First-principles data

formula & space group & functional & remark & result \\
\hline
Hg$_{2}$SnF$_{6}$ & P$\bar{1}$ & DFT-HSE06 & - & calculated band-gap energy 3.41 eV \\
LuGa$_{5}$ & Cmmm & DFT-r2SCAN & - & enthalpy of formation -0.22 eV/atom \\
CaTlIn & P6$_{3}$mc & DFT-r2SCAN & - & mean atomic volume 27.8 Å3/atom \\
YbZn$_{5}$ & P6/mmm & DFT-r2SCAN & - & r2SCAN electron-phonon resistivity at 300 K in the lowest-resistivity direction 9.66 micro-ohm cm; resistivity ratio of the least conductive to the most conductive direction at the r2SCAN level 1.33; r2SCAN electron-phonon resistivity at 77 K in the Ziman approximation 2.23 micro-ohm cm; phonon-limited (1/ρ)(dρ/dT) at T = 300 K from r2SCAN 0.349 % per K \\
NaBa(CO$_{3}$)F & P$\bar{6}$m2 & DFT-r2SCAN & without LO-TO splitting & maximum zone-center phonon frequency (no LO-TO splitting) 1438 cm^-1 \\
lithium niobate-type zinc metagermanate & - & at 0 K, r2SCAN & - & maximum r$_{ij}$^S 0.54 pm/V; clamped n³r along the optimal direction 4.7 pm/V; maximum clamped n³r/ε (ε along the applied field) 0.25 pm/V \\
HfTiSi$_{2}$ & Amm2 & DFT (LDA) & - & D$_{calc}$ 7.67 g/cm^3; N(E$_{F}$) 0.28 per eV per atom \\
lead squarate & I4/mcm & r2SCAN+rVV10 & - & net spin moment 0.00 μ_B/atom \\